DFT results

PBEsol gives the band of the N-C stretch of CH2 bonded to C and N (mixed with the C-C stretch of CH3 bonded to C; the lower in wavenumber of 2 such; one mode per cell) at the reacting site after the step Si-H* + Hf(NEtMe)4 → Si-Hf(NEtMe)3* + HNEtMe on H-passivated Si(100)-2×1 surface made up of H–Si–Si–H dimers (computational cell 1.2 nm² in area) (remark: not checked against measurements; the product may have lower forms) an infrared intensity per cell for polarization perpendicular to the surface of 0.1 km/mol.
r²SCAN+rVV10 gives the band of the Hf-Cl stretch of Cl bonded to Hf (2 modes per cell) at the reacting site after the step O-HfCl3* + H2Se → O-HfCl2(SeH)* + HCl (earlier: HfCl4 binds at O-H and loses Cl as HCl) on α-cristobalite SiO₂(101) surface with 4.9 single silanol groups per nm² (computational cell 1.6 nm² in area) (remark: not checked against measurements; the product may have lower forms; less sure, as it couples to atoms that were held) an infrared intensity per cell for polarization perpendicular to the surface of 28 km/mol.
r²SCAN+rVV10 predicts that the band of the bend of OH bonded to two Al (mixed with the rock of CH3 bonded to Si; the lower in wavenumber of 2 such; 2 modes per cell) at the reacting site before the step O-H* + O-SiMe2(NMe2)* → (O)2SiMe2* + HNMe2 (earlier: SiMe2(NMe2)2 binds at O-H and loses NMe2 as HNMe2) on hydroxylated α-Al₂O₃(0001) surface with 15.3 bridging OH groups per nm² (computational cell 1.4 nm² in area) (remark: not checked against measurements) has an infrared intensity per cell for polarization perpendicular to the surface of 16 km/mol.
PBEsol predicts that the band of the antisymmetric C-H stretch of CH3 bonded to two Zn (the lower in wavenumber of 2 such; one mode per cell) at the reacting site after the step AlMe2* → AlMe* + Me* (earlier: AlMe3 monomer dissociates at its bond to Me) on clean amorphous InGaZnO₄ surface (computational cell 1.2 nm² in area) (remark: not checked against measurements; one small patch, and a learned potential made the glass; the product may have lower forms; rough, from few k-points) has an IR band intensity per simulation cell (sum over both field directions parallel to the surface) of 7.3 km/mol.
rev-vdW-DF2 predicts that the band of the antisymmetric N-H stretch of weakly hydrogen-bonded NH2 bonded to Si (one mode per cell) at the reacting site after the step N-H* + Hf(NMe2)4 → N-Hf(NMe2)3* + HNMe2 on β-Si3N4(0001) with 6.0 NH2 and 6.0 NH per nm² (1.5 nm² cell) (remark: not checked against measurements; the product may have lower forms) has an infrared intensity per cell for polarization perpendicular to the surface of 0.6 km/mol.
r²SCAN+rVV10 gives the band of the scissor of CH2 bonded to C and two Ru (mixed with the antisymmetric deformation of CH3 bonded to C; one mode per cell) at the reacting site after the step ZnEt2 → ZnEt* + Et* on Ru(0001)-(2×2)-O (hcp hollow, 1/4 ML) (computational cell 1.0 nm² in area) (remark: not checked against measurements; the product may have lower forms) an infrared intensity per cell for polarization perpendicular to the surface of 2.5 km/mol.
PBEsol predicts that the band of the S-H stretch of hydrogen-bonded SH2 bonded to Zn (the lower in wavenumber of 2 such; one mode per cell) on zincblende ZnS(110) surface with one H₂S adsorbed per surface Zn atom and 1/3 of the molecules dissociated to SH + H (computational cell 1.2 nm² in area) (remark: not checked against measurements; rough, from few k-points) has an IR band intensity per simulation cell (sum over both field directions parallel to the surface) of 4800 km/mol.
rev-vdW-DF2 predicts that the band of the antisymmetric Mo-Cl stretch of Cl bonded to Mo and W (one mode per cell) at the reacting site after the step MoCl5 → MoCl4* + Cl* on bare W(110) (1.1 nm² cell) (remark: not checked against measurements; the product may have lower forms) has an infrared intensity per cell for polarization perpendicular to the surface of 0.0 km/mol.
PBEsol gives the band of the rock of CH3 bonded to C (mixed with the skeletal bend at CH bonded to two C and N; the 7th highest in wavenumber of 8 such; one mode per cell) at the reacting site after the step SiH3(NiPr2) → SiH3* + NiPr2* on uncovered (110) face of molybdenum (computational cell 1.1 nm² in area) (remark: not checked against measurements; the product may have lower forms) an infrared intensity per cell for polarization perpendicular to the surface of 0.9 km/mol.
r²SCAN+rVV10 predicts that the band of the Ge-H stretch of GeH bonded to three Ge (one mode per cell) at the reacting site after the step SiH4(g) → SiH3* + H* (at the two atoms of one dimer (bare Ge and bare Ge)) on otherwise Cl-covered Ge(001)-2×1 (2.6 nm² cell) (remark: not checked against measurements; the product may have lower forms) has an infrared intensity per cell for polarization perpendicular to the surface of 5.0 km/mol.
PBEsol predicts that the band of the O-H stretch of hydrogen-bonded OH bonded to two La (one mode per cell) at the reacting site before the step O-H* + MoO2Cl2 → O-MoO2Cl* + HCl on hydroxylated hexagonal La₂O₃(0001) surface with 10.0 OH/nm² (computational cell 1.2 nm² in area) (remark: not checked against measurements; one of several forms of this termination) has an infrared intensity per cell for polarization perpendicular to the surface of 8.4 km/mol.
r²SCAN+rVV10 gives the band of the Ir-H stretch of IrH bonded to 9 Ir (one mode per cell) at the reacting site after the step OH* → O* + H* (earlier: OH is adsorbed alone) on uncovered (111) face of iridium (computational cell 1.0 nm² in area) (remark: not checked against measurements; the product may have lower forms) an infrared intensity per cell for polarization perpendicular to the surface of 0.3 km/mol.
PBEsol predicts that the band of the symmetric Mo-O stretch of O bonded to Mo (one mode per cell) at the reacting site after the step N-H* + MoO2Cl2 → N-MoO2Cl* + HCl on (111) surface of TiN with every site of the next N layer taken by NH (computational cell 0.9 nm² in area) (remark: not checked against measurements; an idealized termination; the product may have lower forms) has an infrared intensity per cell for polarization perpendicular to the surface of 16 km/mol.
r²SCAN+rVV10 gives the band of the twist of NH2 bonded to two Hf (mixed with the wag of NH2 bonded to two Hf; one mode per cell) at the reacting site after the step N-H* + HfCl4 → N-HfCl3* + HCl on aminated monoclinic HfO₂(001) with 3.8 bridging NH₂ and 3.8 bridging OH per square nanometre (computational cell 1.1 nm² in area) (remark: not checked against measurements; the product may have lower forms) an infrared intensity per cell for polarization perpendicular to the surface of 0.1 km/mol.